DFT results

Q: What does the mean of r2SCAN and BEEF-vdW give for the O/W(110) adsorption system?
A: The O adsorption energy at 1/4 ML coverage is -4.15 eV, the differential O adsorption energy from 1/4 to 1/2 ML is -4.08 eV, the adsorption energy of oxygen on increasing the coverage from 1/2 to 1 ML is -3.57 eV, the work function shift at 1/4 ML coverage is -0.03 eV, the ω_⊥ of adsorbed O at θ = 1/4 ML is 506 cm^-1 and the layer inversion energy for the two outermost layers under adsorbed oxygen is 0.00 eV/atom.

Task: estimate the the mean of r2SCAN and BEEF-vdW result for oxygen on a monolayer of Sc on Sc on Zr(0001) at -1.6% strain.
Answer: O adsorption energy at 1/4 ML coverage -6.30 eV and layer inversion energy for the two outermost layers under adsorbed oxygen 0.00 eV/atom

Q: What does r2SCAN (VASP, free layers: 3, k points: 12, layers: 6, spin orbit: False) give for O* on strained Re(0001) (ε = -1%)?
A: The O adsorption energy at 1/4 ML coverage is -3.73 eV and the ω_⊥ of adsorbed O at θ = 1/4 ML is 562 cm^-1.

Q: What does r2SCAN (our DFT code, free layers: 2, k points: 12, layers: 4) give for oxygen chemisorbed on a one-atom-thick rhodium overlayer on the (0001) face of ruthenium at +3 percent strain?
A: The O adsorption energy at 1/4 ML coverage is -2.05 eV and the differential O adsorption energy from 1/4 to 1/2 ML is -1.55 eV.

Task: estimate the the mean of r2SCAN and BEEF-vdW result for oxygen chemisorbed on a one-atom-thick rhodium overlayer on the (111) face of palladium at +8 percent strain (remark: a layer is far from its own lattice).
Answer: O adsorption energy at 1/4 ML coverage -2.90 eV, differential O adsorption energy from 1/4 to 1/2 ML -2.22 eV, adsorption energy of oxygen on increasing the coverage from 1/2 to 1 ML -1.69 eV and layer inversion energy for the two outermost layers under adsorbed oxygen 0.27 eV/atom

Q: What does r2SCAN (our DFT code, free layers: 2, k points: 12, layers: 4) give for oxygen chemisorbed on a one-atom-thick cobalt overlayer on the (111) face of rhodium at -4 percent strain?
A: The O adsorption energy at 1/4 ML coverage is -2.96 eV.

Task: estimate the the mean of r2SCAN and BEEF-vdW result for the O/V(110) adsorption system.
Answer: O adsorption energy at 1/4 ML coverage -5.15 eV, differential O adsorption energy from 1/4 to 1/2 ML -4.55 eV, adsorption energy of oxygen on increasing the coverage from 1/2 to 1 ML -3.59 eV, work function shift at 1/4 ML coverage -0.16 eV, ω_⊥ of adsorbed O at θ = 1/4 ML 504 cm^-1 and layer inversion energy for the two outermost layers under adsorbed oxygen 0.00 eV/atom

Q: What does HSE06 (VASP, free layers: 2, layers: 4) give for O* on strained Co(0001) (ε = +3%)?
A: The O adsorption energy at 1/4 ML coverage is -2.02 eV and the work function shift at 1/4 ML coverage is 0.99 eV.

Task: estimate the the mean of r2SCAN and BEEF-vdW result for atomic oxygen on a Ni monolayer on Cu/Ni(111) at a strain of +3%.
Answer: O adsorption energy at 1/4 ML coverage -2.72 eV and layer inversion energy for the two outermost layers under adsorbed oxygen 0.40 eV/atom

Q: What does r2SCAN (our DFT code) give for the +3%-strained Rh/Re/Ru(0001) surface (one Rh layer) with adsorbed oxygen?
A: The O adsorption energy at 1/4 ML coverage is -1.71 eV and the work function shift at 1/4 ML coverage is 0.57 eV.

Q: What does BEEF-vdW (VASP, free layers: 4, k points: 12, layers: 7) give for O* on strained Tc(0001) (ε = +9%)?
A: The O adsorption energy at 1/4 ML coverage is -3.84 eV, the differential O adsorption energy from 1/4 to 1/2 ML is -3.41 eV and the adsorption energy of oxygen on increasing the coverage from 1/2 to 1 ML is -2.69 eV.

Q: What does r2SCAN (VASP, free layers: 3, k points: 12, layers: 7) give for atomic oxygen on an Ir monolayer on Rh/Ir(111) at a strain of -3%?
A: The O adsorption energy at 1/4 ML coverage is -1.56 eV.

Task: estimate the r2SCAN (VASP, free layers: 2, k points: 12, layers: 4) result for oxygen chemisorbed on a one-atom-thick ruthenium overlayer on the (111) face of iridium at +7 percent strain.
Answer: O adsorption energy at 1/4 ML coverage -3.59 eV and differential O adsorption energy from 1/4 to 1/2 ML -2.67 eV

Task: estimate the the mean of r2SCAN and BEEF-vdW result for oxygen chemisorbed on a one-atom-thick ruthenium overlayer on the (111) face of gold at -3 percent strain.
Answer: O adsorption energy at 1/4 ML coverage -3.70 eV and layer inversion energy for the two outermost layers under adsorbed oxygen 1.1 eV/atom

Q: What does the mean of r2SCAN and BEEF-vdW give for the +1%-strained Rh/Ru/Au(111) surface (one Rh layer) with adsorbed oxygen?
A: The O adsorption energy at 1/4 ML coverage is -2.41 eV, the differential O adsorption energy from 1/4 to 1/2 ML is -1.56 eV and the adsorption energy of oxygen on increasing the coverage from 1/2 to 1 ML is -1.06 eV.

Task: estimate the r2SCAN (our DFT code, four layers) result for atomic oxygen on a Co monolayer on Cu/Co(0001) at a strain of +2%.
Answer: O adsorption energy at 1/4 ML coverage -3.17 eV

Task: estimate the r2SCAN (VASP, four layers) result for oxygen on Pd(111) at +10% strain.
Answer: O adsorption energy at 1/4 ML coverage -1.67 eV and work function shift at 1/4 ML coverage 0.57 eV

Task: estimate the the mean of r2SCAN and BEEF-vdW result for O* on strained Os(0001) (ε = -1%).
Answer: O adsorption energy at 1/4 ML coverage -2.47 eV, ω_⊥ of adsorbed O at θ = 1/4 ML 513 cm^-1 and layer inversion energy for the two outermost layers under adsorbed oxygen 0.00 eV/atom

Q: What does r2SCAN (our DFT code, free layers: 2, layers: 4) give for atomic oxygen on a Cu monolayer on Rh/Cu(111) at a strain of +2.7%?
A: The O adsorption energy at 1/4 ML coverage is -2.14 eV and the differential O adsorption energy from 1/4 to 1/2 ML is -0.72 eV.

Q: What does the mean of r2SCAN and BEEF-vdW give for O on Al–Os–Al(111)?
A: The O adsorption energy at 1/4 ML coverage is -4.52 eV, the work function shift at 1/4 ML coverage is 0.46 eV and the layer inversion energy for the two outermost layers under adsorbed oxygen is 1.9 eV/atom.

Q: What does the mean of r2SCAN and BEEF-vdW give for O on Co–Ni–Co(0001)?
A: The O adsorption energy at 1/4 ML coverage is -2.71 eV and the layer inversion energy for the two outermost layers under adsorbed oxygen is 0.12 eV/atom.

Task: estimate the the mean of r2SCAN and BEEF-vdW result for oxygen on Au(111).
Answer: O adsorption energy at 1/4 ML coverage -0.05 eV, work function shift at 1/4 ML coverage 0.66 eV, ω_⊥ of adsorbed O at θ = 1/4 ML 366 cm^-1 and layer inversion energy for the two outermost layers under adsorbed oxygen 0.00 eV/atom

Task: estimate the r2SCAN (VASP, free layers: 2, k points: 12, layers: 6, spin orbit: False) result for O on Ru–Os–Ru(0001).
Answer: O adsorption energy at 1/4 ML coverage -3.09 eV and ω_⊥ of adsorbed O at θ = 1/4 ML 514 cm^-1

Task: estimate the BEEF-vdW (Quantum ESPRESSO, free layers: 2, k points: 12, layers: 4) result for oxygen on a monolayer of Ag on Au on Ag(111) at -4% strain.
Answer: O adsorption energy at 1/4 ML coverage -0.21 eV and work function shift at 1/4 ML coverage 1.55 eV